Computed values

crystal & symmetry & case & functional & remark & result \\
\hline
GaPd$_{2}$Mg & #63 & - & DFT (LDA) & - & average DOS within approximately ±0.2 eV of the Fermi level 0.382 states/eV per atom \\
AlIrMo$_{6}$ & #200 & - & HSE12s & doubtful & average DOS within approximately ±0.2 eV of the Fermi level 0.635 states/eV per atom \\
NbSiP & #129 & [001], [110] shear strain component = +3% & DFT-r2SCAN & - & average DOS within approximately ±0.2 eV of the Fermi level 0.190 states/eV per atom; ΔE vs. the undeformed cell 1.221 meV/atom; shear stress 1.431 GPa \\
InCu$_{5}$Ge & #123 & - & DFT-HSE06 & - & average DOS within approximately ±0.2 eV of the Fermi level 0.239 states/eV per atom \\
Al5N4P & Imm2 & - & DFT-PBEsol & - & average DOS within approximately ±0.2 eV of the Fermi level 0.092 states/eV per atom; G$_{VRH}$ 84.44 GPa; Hill-averaged Young's modulus 215.8 GPa; Poisson's ratio (Voigt–Reuss–Hill average) 0.278; Vickers hardness H$_{V}$ from an empirical formula 12.75 GPa; isotropic aggregate V$_{P}$ 9.430 km/s \\
TiTaV2Ge2 & P4mm & - & DFT-PBEsol & - & average DOS within approximately ±0.2 eV of the Fermi level 0.479 states/eV per atom; G$_{VRH}$ 48.77 GPa; Hill-averaged Young's modulus 134.6 GPa; C$_{11}$ 222.6 GPa; C$_{12}$ 218.4 GPa; C$_{13}$ 109.2 GPa \\
Cu2Al & C2/m & on the lattice of Ag2Al & PBEsol+D3 & - & average DOS within approximately ±0.2 eV of the Fermi level 0.344 states/eV per atom \\
Al$_{2}$NiRuTi$_{2}$ & #187 & - & DFT-r2SCAN & - & average DOS within approximately ±0.2 eV of the Fermi level 0.697 states/eV per atom; orientationally averaged unscreened plasma frequency 3.847 eV; intraband plasma energy for polarisation parallel to the basal plane 3.650 eV; ħω_p,c 4.212 eV; direction-averaged ρλ 12.06 10⁻¹⁶ Ω m²; in-plane ρ$_{0}$ × λ (⊥ c) 13.33 10⁻¹⁶ Ω m² \\
ZnRuNbHf & #139 & [001], [110] shear strain component = +3.38% & BEEF-vdW & - & average DOS within approximately ±0.2 eV of the Fermi level 0.807 states/eV per atom; ΔE vs. the undeformed cell 3.514 meV/atom; shear stress 2.072 GPa \\
AlP$_{2}$ & #191 & - & DFT-HSE06 & doubtful: the k-mesh, or the interpolation on it, may be too coarse & average DOS within approximately ±0.2 eV of the Fermi level 0.323 states/eV per atom \\
HfScB$_{4}$ & #71 & - & MS0 & - & average DOS within approximately ±0.2 eV of the Fermi level 0.189 states/eV per atom \\
Ag4SrAs2 & R-3m & - & PBEsol+D3(BJ) & - & average DOS within approximately ±0.2 eV of the Fermi level 0.121 states/eV per atom \\
Ni$_{2}$PtPdGeSi & #99 & -0.8% uniaxial strain parallel to [110] & DFT-r2SCAN & - & average DOS within approximately ±0.2 eV of the Fermi level 0.167 states/eV per atom; ΔE vs. the undeformed cell 0.644 meV/atom; applied uniaxial stress (σ > 0 for tension) -1.947 GPa \\
MgSr$_{5}$ & #123 & - & DFT-r2SCAN & - & average DOS within approximately ±0.2 eV of the Fermi level 1.206 states/eV per atom; orientationally averaged unscreened plasma frequency 3.015 eV; intraband plasma energy for polarisation parallel to the basal plane 3.111 eV; direction-averaged ρλ 19.51 10⁻¹⁶ Ω m²; in-plane ρ$_{0}$ × λ (⊥ c) 19.39 10⁻¹⁶ Ω m² \\
MgNiPd2 & P4/mmm & - & MS1 & doubtful & average DOS within approximately ±0.2 eV of the Fermi level 0.686 states/eV per atom; Fermi-surface average of v$_{F}$ 3.286 10⁵ m/s \\
GaAuCaSr & #160 & in the unit cell of SrCaRhGa & r2SCAN+rVV10 & - & average DOS within approximately ±0.2 eV of the Fermi level 0.808 states/eV per atom; Fermi-surface average of v$_{F}$ 3.847 10⁵ m/s \\
NiHg & #221 & -1.5% isotropic strain within the (001) plane & DFT-HSE06 & - & average DOS within approximately ±0.2 eV of the Fermi level 0.414 states/eV per atom; Fermi-surface average of v$_{F}$ 8.261 10⁵ m/s; ΔE vs. the undeformed cell -0.492 meV/atom; mean biaxial stress (tension positive) -0.025 GPa \\
VMo3N4 & P-6m2 & - & DFT (LDA) & - & average DOS within approximately ±0.2 eV of the Fermi level 0.373 states/eV per atom \\
MoHfS$_{3}$Te & #156 & under an applied pressure of 4 GPa & LDA (VWN) & - & average DOS within approximately ±0.2 eV of the Fermi level 0.648 states/eV per atom \\
CsCl-type CoSi & #221 & -0.75% isotropic strain within the (001) plane & DFT-r2SCAN & doubtful: the average over energy may be far from the value at the Fermi level itself, and can even change the other way & average DOS within approximately ±0.2 eV of the Fermi level 0.489 states/eV per atom; Fermi-surface average of v$_{F}$ 2.660 10⁵ m/s; spin polarization near the Fermi level -64.97 % \\
PtPd$_{2}$Ta & #123 & in the unit cell of VPd$_{2}$Pt & r2SCAN+SOC & - & average DOS within approximately ±0.2 eV of the Fermi level 1.157 states/eV per atom \\
Rb2NbF4 & I4/mmm & - & DFT-r2SCAN & - & average DOS within approximately ±0.2 eV of the Fermi level 0.771 states/eV per atom \\
Ti6Ga2C & P4/mmm & - & LAK & - & average DOS within approximately ±0.2 eV of the Fermi level 0.925 states/eV per atom \\
Cu6ZnGa & P-6m2 & - & PBEsol+SOC & - & average DOS within approximately ±0.2 eV of the Fermi level 0.288 states/eV per atom \\